DFT results

formula, space group, system, theory, remark, result, observed
Al₂NiW, Fm-3m, -, MACE-MPA-0 (machine-learned potential), without LO-TO splitting, maximum zone-center phonon frequency (no LO-TO splitting) 322 cm-1, -
Nb3AlC2, P63/mmc, +2% biaxial strain in the (0001) plane, optB88-vdW, -, calculated band gap 0.00 eV, -
hcp titanium, -, -, r2SCAN, -, bulk modulus B 118 GPa, "bulk modulus 108.4 GPa (α (hcp), 293 K)"
BiCuH₄, Cmmm, -, PBE, -, atomic volume 11.6 Å3/atom, -